First-principles data

According to PBE+D3(BJ), a sheet of HfZrSe2Te2 [Pm] (3 layers) has a cleavage energy of 0.50 J/m².
At the PET-OMat-S+D3(BJ) (machine-learned potential) level, a two-dimensional structure of monoclinic InSb3Se3Te3 [Pm] (layer count 1) shows a cleavage energy of 0.40 J/m².
At the PBE+D3(BJ) level, a two-dimensional structure of monoclinic CdBiO2Cl [P2_1/m] (2 layers thick) shows a cleavage energy of 0.85 J/m².
At the PET-OMAD-S+D3(BJ) (machine-learned potential) level, a two-dimensional structure of rhombohedral BiI3 (2 layers thick) shows a cleavage energy of 0.37 J/m².
At the SevenNet-0+D3(BJ) (machine-learned potential) level, a sheet of CuTeBr [Fddd] (2 layers) shows a cleavage energy of 0.43 J/m².
At the PBE+D3(BJ) level, a sheet of W5S6Se4 [Cm] (2 layers) shows a cleavage energy of 0.57 J/m².
According to PBE+D3(BJ), a two-dimensional structure of monoclinic Sn3S4Se2 [Cm] (2 layers thick) has a cleavage energy of 0.35 J/m².
At the r2SCAN+rVV10 level, a sheet of WMoTe4 [Cm] (2 layers) shows a cleavage energy of 0.36 J/m².
At the rev-vdW-DF2 level, a two-dimensional structure of 1T-PtSe2 [P-3m1] (2 layers thick) shows a cleavage energy of 0.43 J/m².
At the PBE+D3(BJ) level, a sheet of ZrMoS4 [Pmmn] (2 layers) shows a cleavage energy of 0.53 J/m².
At the r2SCAN+rVV10 level, a two-dimensional structure of CdI2-type GeI2 [P-3m1] (2 layers thick) shows a cleavage energy of 0.22 J/m².
According to PBE+D3(BJ), a two-dimensional structure of ε-InSe (3 layers thick) has a cleavage energy of 0.31 J/m².
According to PET-MAD-S 1.6+D3(BJ) (machine-learned potential), a sheet of 3R-MoSSe [R3m] (4 layers) has a cleavage energy of 0.51 J/m².
According to PBE+D3(BJ), a sheet of WS2 [P63/mmc] (4 layers) has a cleavage energy of 0.59 J/m².
At the rev-vdW-DF2 level, a two-dimensional structure of rhombohedral C [R-3m] (2 layers thick) shows a cleavage energy of 0.39 J/m².
At the LDA level, a two-dimensional structure of rhombohedral Sb2S3 [R-3m] (layer count 1) shows a cleavage energy of 0.30 J/m².